Calculated properties

With LDA on r²SCAN+rVV10 geometries, we obtain for a free-standing Hf₀.₅Zr₀.₅O₂ slab (parent phase: polar orthorhombic Pca21, orientation: (001), cation layers: 6) (polar c axis, alternating Hf and Zr planes, 1×2 supercell, 1 F⁻ adsorbed on the positive surface and 1 O replaced by F on the negative surface per 53 Å² cell) (remark: not checked against measurements; includes the effect of the field from its faces' net charge; rough, as the bare film leaves this phase) a formation energy per surface charge pair from the bare film and HF, with H₂O as byproduct (negative values are favorable) of -1.854 eV.